Compound & Symmetry & Functional & Formation enthalpy [eV/atom] \\
\hline
HfNb intermetallic & P4/nmm, tetragonal & r2SCAN & 0.05 \\
copper fluoride Cu$_2$F$_5$ & P-1, triclinic & r2SCAN & -1.72 \\
CuHgSBr & Pbam, orthorhombic & r2SCAN & -0.39 \\
Ti3Rh2Pt2 & C2/m & r2SCAN & -0.90 \\
BaLaGa intermetallic & P4/nmm, tetragonal & r2SCAN & -0.43 \\
MnPt$_2$ intermetallic & I4$_1$/amd, tetragonal & r2SCAN & -0.60 \\
VFe2B4 & Immm & r2SCAN & -0.48 \\
Ba$_7$AgSb$_2$O$_2$ & I4/mmm, tetragonal & r²SCAN+rVV10 & -1.53 \\
C36H16F10O2 & P-1 & r²SCAN+rVV10 & -0.38 \\
AuScGeS$_3$ & Cmcm, orthorhombic & r2SCAN & -0.97 \\
TlAgHg2Cl8 & P-1 & r²SCAN+rVV10 & -0.82 \\
Sr$_3$Ca$_4$ intermetallic & Immm, orthorhombic & r2SCAN & 0.02 \\